Simulation summary

When the gas-phase reaction [Zn(NHtBu)2]2 → 2 Zn(NHtBu)2 is calculated with r2SCAN-D4//PBE0-D3(BJ) (remark: not checked against measurements), the enthalpy change of dissociation at 298 K is 155.0 kJ/mol.